Formula; Symmetry; System; Functional; Total magnetization of the cell [μB]; Largest local magnetic moment (spin contribution) [μB]
hexagonal BN; P-6m2, hexagonal; neutral H interstitial defect, 36-site supercell; r²SCAN+rVV10; 0.998; 0.091